Q: What does HSE06 give for Mn substituting for Ge in WGe2 in I4/mmm (1 in 18) (remark: doubtful: it includes the strain energy of another functional's geometry)?
A: The substitution energy is 0.52 eV.

Task: estimate the HSE06 result for Sc3Ru2Pt in P-3m1.
Answer: density of states within about 0.4 eV of the Fermi level 0.333 states/eV per atom

Q: What does HSE06 give for the (001) surface of RbLiBr2 in P4/nmm (9.6 Å film)?
A: The mean distance to the nearest neighbour is 2.808 Å, the distance between the film's outermost nuclei is 6.675 Å and the shortest distance between two atoms is 2.465 Å.

Q: What does HSE12 give for Ge on the Al site (site 4 of 4) in Al8Mg3Ca in P3m1 (1 in 24)?
A: The density of states within about 0.4 eV of the Fermi level is 0.350 states/eV per atom.